Simulation summary

Formula  System  Theory  Remark  Result
bond-breaking step CH₃CH₂OH* → CH₃CHOH* + H* on oxygen-precovered ruthenium (0001), 9.8 O nm⁻²  1.02 nm² cell  RPBE//rev-vdW-DF2  not checked against measurements  reaction energy (each species adsorbed separately) 1.10 eV
reaction Al(CH3CH(CH2)CH3)I* → AlI* + CH3CH(CH2)CH3* on Al/Cu-terminated θ-CuAl2(101)  -  optB88-vdW//rev-vdW-DF2  this method puts whole depositions too far uphill  reaction energy (each species adsorbed separately) 0.23 eV
β-Si₃N₄(0001) surface with 6.0 NH₂/nm² and 6.0 NH/nm²  reaction N-SiH(NMe2)2* + N → N-Si(NMe2)2* + NH (hydrogen abstraction by a radical; following N-H* + SiH(NMe2)3 → N-SiH(NMe2)2* + HNMe2; the grafted Si is bonded to one NH of the surface), 1.50 nm² cell  rev-vdW-DF2//r2SCAN+rVV10  not checked against measurements  reaction energy (from the separated reactants to the separated products) 0.29 eV; reaction energy (from the separated reactants to the separated products, at the best site found) 0.24 eV; reaction energy (from the separated reactants to the adsorbed products, before desorption) 0.05 eV; desorption energy of the gaseous product 0.23 eV
SiHCl* dissociation to SiH* and Cl* on NiSi(010) with mixed Ni/Si termination (indexed with b < a < c)  -  optB88-vdW//rev-vdW-DF2  not checked against measurements  reaction energy (each species adsorbed separately) -0.19 eV
surface step ZrCl₄* + SiI₃* → ZrCl₃* + SiClI₃* at the Si-terminated (021) surface of ZrSi₂ (axes c < a < b)  -  optB88-vdW//rev-vdW-DF2  this method puts whole depositions too far uphill  reaction energy (each species adsorbed separately) 0.92 eV
Al(CH₃)₃* → Al(CH₃)₂* + CH₃* on the Al/Rh-terminated RhAl(110) surface with 15.8 preadsorbed Al atoms/nm²  1.01 nm² cell  rev-vdW-DF2  this method puts whole depositions too far uphill; the surface itself rearranges  reaction energy (each species adsorbed separately) -0.16 eV
the reaction H2O* + Cl* → HCl* + OH* on Al-terminated D023-ZrAl3(110)  -  r2SCAN+rVV10//rev-vdW-DF2  not checked against measurements  reaction energy (each species adsorbed separately) 0.53 eV
Al–F bond cleavage (Al(N(CH₃)₂)3F* → Al(N(CH₃)₂)3* + F*) on the Al/Ru termination of RuAl(110)  -  RPBE//rev-vdW-DF2  this method puts whole depositions too far uphill  reaction energy (each species adsorbed separately) 0.24 eV
α-cristobalite SiO2(101) with 4.9 single silanols per nm²  reaction O-Al(iBu)2* + H2O → O-Al(iBu)(OH)* + isobutane (co-reactant's ligand exchange; following O-H* + Al(iBu)3 → O-Al(iBu)2* + isobutane; the grafted Al is bonded to one O and one OH of the surface), 1.63 nm² cell  r2SCAN+rVV10  not checked against measurements  reaction energy (from the separated reactants to the separated products) -1.07 eV; reaction energy (from the separated reactants to the separated products, at the best site found) -1.89 eV; reaction energy (from the separated reactants to the adsorbed products, before desorption) -1.48 eV; desorption energy of the gaseous product 0.41 eV
bare (0001) surface of hexagonal La₂O₃  etch step *LaBr + *O + HBr(g) → *LaBr-Br + *O-H (HBr splitting its H-Br bond; once the site has reacted with 1 HBr), 1.20 nm² cell  RPBE//r2SCAN+rVV10  not checked against measurements; other bonds change too  reaction energy (from the separated reactants to the product, at the best site found) -0.91 eV
otherwise adsorbate-free InP(110) surface  reaction Ga(C2H5)2* → GaC2H5* + H* + C2H4(g) (β-hydride elimination; the group's β H atom goes to a surface In atom that is bonded to its site) at two bonded surface atoms (In-H and P-Ga(C2H5)2), 1.47 nm² cell  ωB97M-V//r2SCAN+rVV10  not checked against measurements  reaction energy (to the separated products) 2.02 eV; reaction energy (to the adsorbed products, before desorption) 1.66 eV; desorption energy of the gaseous product 0.36 eV
α-AlF₃ (011̄2) surface with one additional AlF₃ unit on it  ligand transfer F* + GeCl4 → Cl* + GeFCl3, which hands Cl to the added Al atom (originally bonded to 5 F), 1.92 nm² cell  HSE06-D3(BJ)//r2SCAN+rVV10  not checked against measurements; the product has a lower form  reaction energy (from the separated reactants to the separated products) 0.74 eV; desorption energy of the gaseous product 0.50 eV
elementary step *NiCl → *Ni + *Cl on the Al-terminated (100) surface of NiAl  -  rev-vdW-DF2  this method puts whole depositions too far uphill  reaction energy (each species adsorbed separately) -0.03 eV
the reaction Hf(NH)I4* → Hf(HI)NI3* on Hf/N-terminated HfN(100)  -  optB88-vdW//rev-vdW-DF2  this method puts whole depositions too far uphill  reaction energy (each species adsorbed separately) 2.00 eV
SiH₂CH₃–H bond-breaking step SiH₃CH₃* → SiH₂CH₃* + H* on Si-terminated NiSi₂(111) with 5.2 CH₃ nm⁻² preadsorbed  1.15 nm² cell  rev-vdW-DF2  not checked against measurements  reaction energy (each species adsorbed separately) -0.45 eV
the reaction AlH(hfac)* → AlH* + hfac* on Al/Cu-terminated η2-CuAl(001) (axes b < c < a)  hfac: hexafluoroacetylacetonate  RPBE//rev-vdW-DF2  this method puts whole depositions too far uphill  reaction energy (each species adsorbed separately) 0.57 eV
amorphous Si:H at 10 at.% H concentration (cell composition H₁₂Si₁₀₈)  reaction Si-Si + CH3OH → Si-OCH3 + H-Si of one molecule with one Si-Si bond, at one 2.36 Å bond picked as typical, with the attacked Si bonded to 4 Si, and the leaving Si to 4 Si at angles of 88°, 102° and 111° to the bond  r2SCAN on r2SCAN+rVV10 geometries  the same calculation in r2SCAN+rVV10 missed its lab check on reaction energies; a learned potential made the glass; some cells of the glass have a lower form  reaction energy (from the free gas and the empty glass, negative if favourable) 1.53 eV
fluorinated monoclinic HfO2(-111), with 18.3 F per nm²  ligand transfer F* + TiCl4 → Cl* + TiFCl3, which hands Cl to a top Hf atom (originally bonded to 5 F and 3 O), 1.31 nm² cell  r2SCAN+rVV10  not checked against measurements; the ligand ends on another atom; the starting site has a lower form; the surface is metastable, as it has a lower form  reaction energy (from the most strongly bound state found to the separated products) 1.30 eV
formation of CH₂OH* and H* from CH₃OH* on the Mo(110) slab with EtCp preadsorbed at a surface density of 2.3 nm⁻²  1.75 nm² cell  optB88-vdW//rev-vdW-DF2  not checked against measurements  reaction energy (each species adsorbed separately) -0.46 eV
reaction of adsorbed cyclo[CCHCH₂CHCHCHCHCH] with adsorbed O to adsorbed cyclo[CCCH₂CHCHCHCHCH] and OH on Rh(100)  -  rev-vdW-DF2  not checked against measurements  reaction energy (each species adsorbed separately) -0.18 eV
Ir(100): cyclo[C(CH)CCCHCH(O)]* → cyclo[C(CH)CCCCH(O)]* + H*  -  optB88-vdW//rev-vdW-DF2  not checked against measurements  reaction energy (each species adsorbed separately) 0.48 eV
BPSG with an atomic ratio B:P:Si = 3:2:14 (modeled as Si₂₈B₆P₄O₇₅)  reaction Si-O + CH3OH → Si-OCH3 + H-O of one molecule with one Si-O bond, at one 1.62 Å bond picked as typical, with the attacked Si bonded to 4 O, and the leaving O to 2 Si at an angle of 143° to the bond  r2SCAN on r2SCAN+rVV10 geometries  the same calculation in r2SCAN+rVV10 missed its lab check on reaction energies; the glass is a bond-switching model  reaction energy (from the free gas and the empty glass, negative if favourable) 0.81 eV
the reaction Si2H6* → SiH3SiH2* + H* on Si-terminated PtSi(011) (axes b < a < c) precovered with 3.8 CH2CHCH2 per nm²  1.58 nm² cell  r2SCAN+rVV10//rev-vdW-DF2  not checked against measurements  reaction energy (each species adsorbed separately) -0.63 eV
surface step SiHI₃* → SiHI₂* + I* on the Ni termination of δ-Ni₂Si(100) (cell axes b < a < c) covered beforehand with 2.9 PF₃ per nm²  1.05 nm² cell  rev-vdW-DF2  not checked against measurements; the layer rearranges into a higher form than its reference, and a lower one may exist; an adsorbate has partly split; an adsorbed state may be short-lived  reaction energy (each species adsorbed separately) -0.95 eV
Ta₃N₅ (amorphous)  reaction Ta-N + NH3 → Ta-NH2 + H-N of one molecule with one Ta-N bond, at one 2.08 Å bond picked as typical, with the attacked Ta bonded to 6 N, and the leaving N to 4 Ta at angles of 99°, 103° and 110° to the bond  r2SCAN on r2SCAN+rVV10 geometries  the same calculation in r2SCAN+rVV10 missed its lab check on reaction energies; a learned potential made the glass; other bonds change too; the search is unsure in glasses with a metal; the molecule splits at another bond first; the attacked bond doesn't fully break; the search may have missed a lower form  reaction energy (from the free gas and the empty glass, negative if favourable) 1.93 eV
otherwise clean Ge(001)-2×1, strained by −3.0% in its plane  reaction SiH2Cl* → SiH2* + Cl* (decomposition of an adsorbed fragment; the group's Cl moves to a surface Ge atom that is three or more bonds from its site, and its Si atom bonds to a surface Ge atom that is two bonds from its site) at the two atoms of one dimer (Ge-SiH2Cl and Ge-Cl), 2.41 nm² cell  rev-vdW-DF2//r2SCAN+rVV10  not checked against measurements; a state with two lone dangling bonds may have a lower, spin-polarized form; other bonds change too; the reference surface relaxed to a lower form  reaction energy 0.76 eV
the reaction Ta(NH)I3* → Ta(HI)NI2* on N-terminated ε-TaN(10-11)  -  r2SCAN+rVV10//rev-vdW-DF2  this method puts whole depositions too far uphill; a pose with a barely broken bond is lower  reaction energy (each species adsorbed separately) 0.61 eV
*COOH → *CO + *OH on the Al-terminated (101̄1) facet of Ni₂Al₃  -  RPBE//rev-vdW-DF2  not checked against measurements  reaction energy (each species adsorbed separately) -0.71 eV
clean Ge(001)-2×1  reaction SiH2Cl2(g) → SiHCl2* + H* (dissociative adsorption; SiHCl2 goes to the B atom and H to the Ge atom) at the two atoms of one dimer (bare Ge and bare B), 2.56 nm² cell  rev-vdW-DF2//r2SCAN+rVV10  not checked against measurements  reaction energy (from the separated reactants to the product, at the best site found) -1.81 eV
MoF₅* + SiI₃* → MoF₄* + SiFI₃* on the Mo/Si-terminated tetragonal MoSi₂(110) surface  -  RPBE//rev-vdW-DF2  this method puts whole depositions too far uphill  reaction energy (each species adsorbed separately) -0.75 eV
CHNH* → CH* + NH* on HfSi(210) (Si-term., b < c < a)  -  RPBE//rev-vdW-DF2  not checked against measurements  reaction energy (each species adsorbed separately) -0.93 eV
reaction ScCp3* → Sc(cyclo[CCHCHCHCH])Cp2* + H* on Sc/Si-terminated ScSi(010) (axes c < a < b)  -  rev-vdW-DF2  this method puts whole depositions too far uphill; an adsorbate's ring lies on the surface, and has nearly left its metal  reaction energy (each species adsorbed separately) -0.80 eV